Computed values

| formula | case | functional | remark | initial-state chemical shift of the O 1s binding energy from its mean in the defect-free film [eV] | defect-induced initial-state shift in the O 1s binding energy of the same atom [eV] |
|---|---|---|---|---|---|
| amorphous-phase In2O3 | O atom (bonded to 3 In; 3.23 Å from the defect) at an O vacancy (charge 0; the missing O was bonded to 3 In; nearest metals In at 1.9 Å, In at 2.0 Å, In at 2.3 Å, In at 2.5 Å and In at 3.4 Å) | r2SCAN meta-GGA | not checked against measurements; a learned potential made the glass; it may ionize in a larger cell; includes a lasting rearrangement of the glass; with the core hole its sign may differ | -0.12 | 0.25 |